Task: estimate the LAK on r²SCAN geometries result for an O atom (bonded to 1 In and 2 Ga; 3.49 Å from the defect) at an O vacancy (charge 0; the missing O was bonded to 1 In and 3 Ga; nearest metals In at 1.8 Å, Ga at 1.9 Å, Ga at 2.3 Å, Ga at 2.3 Å and Ga at 3.2 Å) in amorphous oxide of In and Ga in the atomic ratio 1:2 (remark: such values missed their lab check; a learned potential made the glass).
Answer: quadrupole coupling C_Q of ¹⁷O 4.51 MHz

Task: estimate the RPBE//r²SCAN+rVV10 result for the removal of one surface atom as AlBr(g) on Al(110) + 13.3 Br/nm² (adsorbed on the bare surface) (A = 0.90 nm² per surface cell) (remark: not checked against measurements; a rebuilt layer, which a real surface needn't reach; an upper bound).
Answer: removal energy (at the easiest site found, with any ligands taken from the surface) 1.80 eV

Q: What does rev-vdW-DF2 give for the surface step Ta(CH3O)5* + H* ⟶ Ta(CH3O)4* + CH3OH* on TaSi2(10-12) terminated by Si (remark: the saddle is only one stage's, and another may be higher; DFT didn't follow the whole path)?
A: The Ta-O distance in the transition state (breaking bond) is 2.08 Å, the O-H distance in the transition state (forming bond) is 1.36 Å, the magnitude of the transition state's imaginary frequency (rigid slab) is 1064 cm-1, the net Bader charge on the adsorbate in the transition state is -0.97 e and the zero-point correction to the forward barrier is -0.05 eV.

Q: What does r²SCAN-D4//ωB97X-D3(BJ) give for gas-phase dissociative attachment (e + CF3CH2CH3 → C2H5⁻ + CF3) (parent molecule: 1,1,1-trifluoropropane) (remark: not checked against measurements)?
A: The thermochemical threshold energy at 0 K is 4.37 eV.

Q: What does r²SCAN + spin-orbit coupling give for orthorhombic YPd (space group Cmcm, No. 63) (remark: not checked against measurements)?
A: The electron-phonon coupling constant λ is 0.290, the transport electron-phonon coupling constant λ_tr (along a) is 0.297, the transport electron-phonon coupling constant λ_tr (along b) is 0.303, the transport electron-phonon coupling constant λ_tr (along c) is 0.299 and the logarithmic average phonon energy ω_log is 11.0 meV.

Q: What does transition-state theory on ωB97M-V//r²SCAN+rVV10 give for the reaction O-H* + SiMe2(C2H4CF3)(NMe2) → O-SiMe2(C2H4CF3)* + HNMe2 (SiMe2(C2H4CF3)(NMe2) = (dimethylamino)dimethyl(3,3,3-trifluoropropyl)silane) on a-SiO2 with an OH site density of 4.1 sites/nm² (1.45 nm² supercell, gas pressure 10 Pa) (remark: r2SCAN+rVV10 missed its lab check on sticking probabilities; one patch of a glass that a learned potential made; the saddle may be that of another motion; the slab has a lower form)?
A: The log10 of the net rate per site in s⁻¹, ignoring competing reactions (150 °C) is 2.2, the log10 of the net rate per site in s⁻¹, ignoring competing reactions (250 °C) is 1.0, the log10 of the net rate per site in s⁻¹, ignoring competing reactions (350 °C) is 0.2 and the log10 of the net rate per site in s⁻¹, ignoring competing reactions (450 °C) is -0.3.

Q: What does ωB97M-V/SMD//B3LYP-D4 with no outer waters give for aqueous [Ca(C6H4O2)(H2O)6] (capped octahedral, singlet, ligand bound by 1 phenolic O; ligand, in any protonation state: catecholate)?
A: The HOMO energy is -7.034 eV, the LUMO energy (may be a diffuse state) is 0.487 eV, the continuum solvation energy is -231.7 kJ/mol and the dipole moment is 22.95 D.

Task: estimate the detailed balance with unit sticking on r²SCAN+rVV10//rev-vdW-DF2 result for SiClF3 adsorbed on the Si-terminated NiSi2(111) surface (remark: the same calculation in rev-vdW-DF2 missed its lab check on binding energies).
Answer: log10 of the desorption rate constant in s⁻¹ (200 °C) 13.1, log10 of the desorption rate constant in s⁻¹ (300 °C) 13.4 and log10 of the desorption rate constant in s⁻¹ (400 °C) 13.6

Q: What does r²SCAN+rVV10 give for the reaction BH3(g) → BH2* + H* (dissociative adsorption) at the two atoms of one dimer (bare Ge and bare Ge) on otherwise H-covered Ge(001) with a (2×1) reconstruction (lateral cell area of 2.56 nm²) (remark: this method missed its lab check on barriers)?
A: The activation barrier (from the adsorbed state) is 0.09 eV and the transition-state energy (relative to the separated reactants) is -1.48 eV.

Q: What does ωB97M-V//ωB97X-D3(BJ) give for the gas-phase dissociative ionization e⁻ + MoCl(NMe2) → MoCl⁺ + NMe2 + 2 e⁻ (remark: not checked against measurements; unsure, as CCSD(T) disagrees)?
A: The thermochemical threshold energy at 0 K is 10.92 eV.

Q: What does r²SCAN-D4//PBE0-D3(BJ) give for the gas-phase reaction Pt(CH3)3Cp → Pt(CH3)3 + Cp (remark: not checked against measurements)?
A: The reaction enthalpy at 298 K is 281.8 kJ/mol.

Q: What does transition-state theory on rev-vdW-DF2//r²SCAN+rVV10 give for the reaction NMe3 → C3H8N* + H* (by C-H scission; NMe3 = trimethylamine) on bare Mo(110) (1.12 nm² cell, gas at 10 Pa) (remark: this method missed its lab check on sticking probabilities)?
A: The Arrhenius activation energy of the reaction from the adsorbed state (250 °C) is 0.43 eV, the log10 of the rate constant of the reaction from the adsorbed state in s⁻¹ (250 °C) is 8.3, the log10 of the reverse rate constant in s⁻¹ (250 °C) is 0.7 and the log10 of the reaction probability per collision (250 °C) is 0.0.

Task: estimate the RPBE//rev-vdW-DF2 result for dissociation of adsorbed SiI3OC(CH3)(CHC(CH3)(O)) into adsorbed acetylacetonate (acac) and adsorbed SiI3 on the Co/Si-terminated (100) surface of CoSi (acac: acetylacetonate) (remark: only an estimate, as no saddle converged; further bonds break past the saddle).
Answer: energy of the transition state relative to the gas-phase reactant 0.16 eV

Task: estimate the ωB97X-D3(BJ) result for the CuCl···SiHCl3 precursor complex on the gas-phase silylation pathway to Cu(SiCl3) + HCl (calculated as a singlet).
Answer: entropy at 298 K and 1 bar relative to the separated reactants -129.0 J/(mol K), Cu-Cl distance (additional bond between the two reactants) 2.22 Å, Cu-Cl Mayer bond order (additional bond between the two reactants) 0.48 and total Hirshfeld charge on the first reactant's atoms -0.18 e

Q: What does r²SCAN ΔSCF on r²SCAN+rVV10 geometries give for an O atom (bonded to H and C, and to Al of the surface) of intact adsorbed MeOH on bare, unpassivated (10-10) AlN (adsorption density 1.08 nm⁻²) (remark: not checked against measurements; at best metastable, as a reacted form is lower)?
A: The core-level O 1s binding-energy shift (relative to O bonded to H and C in gaseous MeOH) is 0.79 eV, the initial-state part of the O 1s shift (relative to O bonded to H and C in gaseous MeOH) is 2.77 eV and the final-state (screening) part of the O 1s shift (relative to O bonded to H and C in gaseous MeOH) is -1.98 eV.

Task: estimate the PBEsol on HSE06 geometries result for the C–Ge complex (C(i)–Ge(Si)) in Si (charge +1, spin 1/2, about Cs symmetry, nucleus: Si with 4 Si at 2.34 to 2.36 Å, 3.31 Å from the atom with the most spin, mean of 2 alike) (remark: sensitive to the k-mesh).
Answer: net spin on the atom (in its Voronoi cell) 0.024 electrons

Task: estimate the r2SCAN meta-GGA result for Pt on the Si site (Pt(Si)) in α-Si3N4 (6c Wyckoff site, 4 N neighbors, mean distance 1.74 Å).
Answer: distance from the Pt atom to its nearest neighbour, N (charge -2) 2.03 Å, displacement of the Pt atom from the lattice site (charge -2) 0.50 Å, distance from the Pt atom to its nearest neighbour, N (charge -3) 2.05 Å, displacement of the Pt atom from the lattice site (charge -3) 0.64 Å, distance from the Pt atom to its nearest neighbour, N (charge -4) 2.06 Å and displacement of the Pt atom from the lattice site (charge -4) 0.78 Å

Task: estimate the r²SCAN+rVV10 result for a loss peak (mostly the Si-H stretch of SiH bonded to three C) in the infrared difference spectrum (after less before, reacting groups only, field normal to the surface, 20 cm-1 line width) of the step Si-H* + HfCl4 → Si-HfCl3* + HCl on 4H-SiC(0001), with one H on each top Si atom (1.0 nm² cell) (remark: the product may have lower forms).
Answer: harmonic wavenumber 2189 cm-1

Task: estimate the ωB97X-D3(BJ) result for gaseous IrCl3(OH)⁻ (triplet, anion of: trichloro(hydroxo)iridium).
Answer: Hirshfeld charge on the Ir atom 0.20 e, least positive Hirshfeld charge on one Cl atom -0.35 e, most positive Hirshfeld charge on one Cl atom -0.30 e, Hirshfeld charge on the hydroxo ligand -0.24 e, Hirshfeld spin population on the Ir atom 1.50 and lowest Hirshfeld spin population on one Cl atom 0.09

Q: What does ωB97M(2)//PBE0-D3(BJ) give for the gas-phase reaction ZnBr2 → ZnBr + Br?
A: The bond dissociation enthalpy at 298 K is 376.5 kJ/mol.

Q: What does RPBE//rev-vdW-DF2 give for *CH3I → *CH3 + *I on the Al/Ir-terminated IrAl(110) facet (remark: not checked against measurements)?
A: The reaction energy (each species adsorbed separately) is -0.98 eV.

Q: What does HSE06-D3(BJ)//r²SCAN+rVV10 give for the reaction Ge (second layer) + Si (top layer) → Ge (top layer) + Si (second layer) (direct exchange between the top two layers; the two bonded atoms swap places directly, with no adatom or vacancy to help) on hydrogen-covered silicon (001)-2×1 surface with its in-plane lattice parameter changed by −1.5% (lateral cell area of 2.29 nm²) (remark: not checked against measurements; a spin crossing wasn't calculated; a structure isn't fully relaxed)?
A: The activation barrier is 3.59 eV and the reverse barrier is 3.50 eV.

Task: estimate the HSE06 hybrid DFT result for an adatom of Sb on free-standing monolayer InSe (remark: such sites, shapes and spins missed their lab check).
Answer: net spin moment (charge +2) 1 μB, distance from the Sb atom to its nearest neighbour, Se (charge +2) 2.62 Å, height of the Sb atom above the sheet's outer atomic plane (charge +2) 1.71 Å, Bader charge of the Sb atom (charge +2) 0.85 e, net spin moment (charge +1) 2 μB and distance from the Sb atom to its nearest neighbour, Se (charge +1) 2.59 Å

Task: estimate the r2SCAN meta-GGA result for a Zn atom (bonded to 4 O at 1.88 to 2.02 Å) in a-InGaZnO4 (low density, 5.24 g/cc) (quenched sample no. 1, free of defects) (remark: such values missed their lab check; a learned potential made the glass).
Answer: quadrupole coupling C_Q of ⁶⁷Zn -18.9 MHz and field-gradient asymmetry η 0.13